DFT results

r²SCAN+rVV10 predicts that initially bare α-quartz SiO2(0001), closed by siloxane bridges, after adsorbing 1.4 HF per nm² (1.44 nm² cell) (remark: a rebuilt layer, which a real surface needn't reach) has a number of back bonds broken in the simulation cell of 2.

r²SCAN+rVV10 gives initially bare Ge(100), with buckled dimers (p(2×2)), after adsorbing 18.8 O per nm² (1.28 nm² cell) (remark: a rebuilt layer, which a real surface needn't reach) a number of back bonds broken in the simulation cell of 24.

r²SCAN+rVV10 gives the clean C(100)-(2×1) surface of diamond, with symmetric dimers, after uptake of 7.9 F atoms/nm² (1.01 nm² cell) (remark: r2SCAN+rVV10's magnetism here may be an artefact) a number of back bonds broken in the simulation cell of 0.0.

r²SCAN+rVV10 predicts that bixbyite-type Y2O3(111) with 1.5 HCl per nm² adsorbed on the clean surface (1.94 nm² cell) has a number of back bonds broken in the simulation cell of 0.0.

r²SCAN+rVV10 gives pristine bixbyite-type In2O3(111) after adsorption of 20.3 H/nm² (1.78 nm² cell) (remark: a rebuilt layer, which a real surface needn't reach; electrons probably enter the slab's conduction band, so it's sensitive to the cell and method) a number of back bonds broken in the simulation cell of 23.

r²SCAN+rVV10 predicts that AlN (10-10) surface, bare before adsorption, with 4.3 × 10¹⁴ F atoms/cm² adsorbed (0.93 nm² cell) (remark: a rebuilt layer, which a real surface needn't reach) has a number of back bonds broken in the simulation cell of 6.

r²SCAN+rVV10 predicts that Si0.5Ge0.5(100)-(2×1), with one H on each dimer atom, after replacing 3.3 H per nm² by I (1.23 nm² cell) (remark: one random arrangement of the alloy) has a number of back bonds broken in the simulation cell of 0.0.

r²SCAN+rVV10 gives the Ru(0001) slab with a (2×2) O_hcp adlayer at ¼ ML and 15.9 added F adatoms per nm² (1.01 nm² cell) (remark: a rebuilt layer, which a real surface needn't reach) a number of back bonds broken in the simulation cell of 18.

r²SCAN+rVV10 predicts that initially bare Si(100), with buckled dimers (p(2×2)), after adsorbing 8.5 Cl per nm² (1.18 nm² cell) (remark: a rebuilt layer, which a real surface needn't reach) has a number of back bonds broken in the simulation cell of 3.

r²SCAN+rVV10 predicts that I-covered Ir(111) at a coverage of 5.2 I atoms/nm², starting from the clean surface (0.76 nm² cell) has a number of back bonds broken in the simulation cell of 0.0.

r²SCAN+rVV10 gives initially bare TiN(111), ending in Ti, after replacing 3.2 N per nm² by 3 Cl each (0.93 nm² cell) (remark: r2SCAN+rVV10's magnetism here may be an artefact) a number of back bonds broken in the simulation cell of 0.0.

r²SCAN+rVV10 predicts that w-ZnO(10-10) (wurtzite) following HF adsorption on the clean surface to θ = 6.0 nm⁻² (1.34 nm² cell) (remark: a rebuilt layer, which a real surface needn't reach) has a number of back bonds broken in the simulation cell of 6.

r²SCAN+rVV10 gives rearranged, initially bare β-Si3N4(0001) with 5.3 N/nm² each replaced by 3 F (1.50 nm² cell) (remark: a rebuilt layer, which a real surface needn't reach) a number of back bonds broken in the simulation cell of 3.

r²SCAN+rVV10 gives F-covered Al(110) at a coverage of 8.9 F atoms/nm², starting from the clean surface (0.90 nm² cell) (remark: a rebuilt layer, which a real surface needn't reach) a number of back bonds broken in the simulation cell of 14.

r²SCAN+rVV10 gives Cl-covered Cu(111) at a coverage of 13.7 Cl atoms/nm², starting from the clean surface (0.66 nm² cell) (remark: a rebuilt layer, which a real surface needn't reach) a number of back bonds broken in the simulation cell of 23.

r²SCAN+rVV10 gives O-substituted monolayer MoS2 (5.7 S replaced per nm², 2 O per replaced S) (1.40 nm² cell) (remark: a rebuilt layer, which a real surface needn't reach) a number of back bonds broken in the simulation cell of 6.

r²SCAN+rVV10 predicts that a rearranged, initially bare monoclinic HfO2(001) surface in which 2.8 O atoms per nm² have each been replaced by 2 F (1.05 nm² cell) has a number of back bonds broken in the simulation cell of 0.0.

r²SCAN+rVV10 gives initially bare anatase TiO2(101), after replacing 0.9 O per nm² by S (1.16 nm² cell) a number of back bonds broken in the simulation cell of 0.0.

r²SCAN+rVV10 predicts that Br-covered Pt(111) at a coverage of 7.5 Br atoms/nm², starting from the clean surface (0.80 nm² cell) (remark: a rebuilt layer, which a real surface needn't reach; r2SCAN+rVV10's magnetism here may be an artefact) has a number of back bonds broken in the simulation cell of 9.

r²SCAN+rVV10 predicts that initially bare Mo(110), after adsorbing 4.8 Br per nm² (0.84 nm² cell) has a number of back bonds broken in the simulation cell of 0.0.

r²SCAN+rVV10 gives the hydroxylated β-Ga2O3(010) surface (5.8 terminal OH nm⁻², 5.8 bridging OH nm⁻²) after substitution of Cl for 0.7 OH nm⁻² (1.37 nm² cell) a number of back bonds broken in the simulation cell of 0.0.

r²SCAN+rVV10 predicts that pristine a-InGaZnO4 after substitution of S for 12.0 O/nm² (1.16 nm² cell) (remark: a rebuilt layer, which a real surface needn't reach; one patch of a glass that a learned potential made; the slab may be too thin) has a number of back bonds broken in the simulation cell of 2.

r²SCAN+rVV10 predicts that NiAl (110) surface, bare before adsorption, with 8.7 × 10¹⁴ O atoms/cm² adsorbed (0.92 nm² cell) (remark: a rebuilt layer, which a real surface needn't reach; r2SCAN+rVV10's magnetism here may be an artefact) has a number of back bonds broken in the simulation cell of 26.

r²SCAN+rVV10 predicts that GaAs (110) surface, bare before adsorption, with 13.3 × 10¹⁴ Cl atoms/cm² adsorbed (1.35 nm² cell) (remark: a rebuilt layer, which a real surface needn't reach) has a number of back bonds broken in the simulation cell of 18.

r²SCAN+rVV10 predicts that hydroxylated m-ZrO2(-111) [4.5 bridging OH nm⁻², 4.5 OH nm⁻² → F] (1.33 nm² cell) has a number of back bonds broken in the simulation cell of 0.0.

r²SCAN+rVV10 predicts that 4H-SiC(0001), with one H on each top Si atom, after adsorbing 1.0 O per nm² (0.98 nm² cell) (remark: on the hexagonally stacked one of this polytype's two terraces) has a number of back bonds broken in the simulation cell of 0.0.

r²SCAN+rVV10 gives GaN(0001) having three Ga–NH2 and one Ga–NH3 per four top-layer Ga atoms, with 5.7 Ga–NH2 per nm² then converted to Ga–F (1.05 nm² cell) (remark: the polar slab has an unscreened field) a number of back bonds broken in the simulation cell of 0.0.

r²SCAN+rVV10 predicts that initially bare Ni(111), after adsorbing 9.6 H per nm² (0.62 nm² cell) (remark: its electronic state is in doubt) has a number of back bonds broken in the simulation cell of 0.0.

r²SCAN+rVV10 gives a reorganized amorphous Al2O3 surface with OH termination after HF adsorption to a coverage of 3.6 nm⁻² (1.11 nm² cell) (remark: a rebuilt layer, which a real surface needn't reach; one patch of a glass that a learned potential made) a number of back bonds broken in the simulation cell of 3.